DFT results

compound	system	functional	d(Cl_ads–Co_surf), shortest [Å]	largest Co-N bond length inside the adsorbate [Å]	largest C-N bond length inside the adsorbate [Å]	d_C–C of the adsorbed species [Å]	largest Co-Cl bond length inside the adsorbate [Å]
Co(tmeda)Cl2 adsorbed on Co/Si-terminated CoSi(100) precovered with 6.4 Cl per nm²	1.56 nm² cell, tmeda: tetramethylethylenediamine	rev-vdW-DF2	2.24	2.13	1.49	1.52	2.26